Calculated properties

At the HSE06 on r2SCAN geometries level, an O atom (neighbours In at 2.12 Å (which has 5 O), In at 2.14 Å (5 O), Zn at 2.14 Å (5 O), In at 2.23 Å (6 O); 3.18 Å from the defect) at an O vacancy (charge +1; the missing O was bonded to 1 In, 2 Ga and 1 Zn; nearest metals Ga at 1.8 Å, In at 1.9 Å, Ga at 2.5 Å, Zn at 2.6 Å and Ga at 3.8 Å) in amorphous In-Ga-Zn-O (In:Ga:Zn = 1:2:1) (remark: a learned potential made the glass; this form is never the stable one in HSE06) shows a net s spin on the atom (in its PAW sphere) of 0.003 electrons and a net p spin on the atom (in its PAW sphere) of 0.047 electrons. According to HSE06 on r2SCAN geometries, an In atom (neighbours O at 2.08, 2.11, 2.12, 2.14 and 2.18 Å; nearest metal Zn at 3.01 Å; 4.72 Å from the defect) at an O vacancy (charge +1; the missing O was bonded to 4 Zn; nearest metals Zn at 1.9 Å, Zn at 1.9 Å, Zn at 2.7 Å, Zn at 2.7 Å and Zn at 3.4 Å) in amorphous In-Ga-Zn-O (In:Ga:Zn = 1:1:4) (remark: a learned potential made the glass; it may ionize in a larger cell; this form is never the stable one in HSE06) has a net s spin on the atom (in its PAW sphere) of 0.002 electrons, a net p spin on the atom (in its PAW sphere) of 0.000 electrons and a net d spin on the atom (in its PAW sphere) of 0.001 electrons. At the LAK on r2SCAN geometries level, a Ga atom (neighbours O at 1.87, 1.92, 1.92, 1.94 and 1.96 Å; nearest metal Ga at 2.84 Å; 4.3 Å from the defect) at interstitial H (charge 0; as a hydroxyl; nearest metals Ga at 2.1 Å, Ga at 2.4 Å, Ga at 2.6 Å, Ga at 2.9 Å and Ga at 3.4 Å) in a-Ga2O3 (remark: a learned potential made the glass; this form is never the stable one in HSE06) shows a net s spin on the atom (in its PAW sphere) of 0.002 electrons, a net p spin on the atom (in its PAW sphere) of 0.000 electrons and a net d spin on the atom (in its PAW sphere) of 0.001 electrons. At the HSE06 on r2SCAN geometries level, an O atom (neighbours Zn at 1.97 Å (which has 3 O), Ga at 1.98 Å (5 O), Ga at 2.02 Å (5 O), In at 2.07 Å (5 O); 2.6 Å from the defect) at an O vacancy (charge +1; the missing O was bonded to 3 In and 1 Zn; nearest metals Zn at 1.8 Å, In at 2.2 Å, In at 2.4 Å, In at 2.5 Å and Zn at 3.0 Å) in amorphous InGaZnO4 (remark: a learned potential made the glass; this form is never the stable one in HSE06) shows a net s spin on the atom (in its PAW sphere) of 0.006 electrons and a net p spin on the atom (in its PAW sphere) of 0.036 electrons.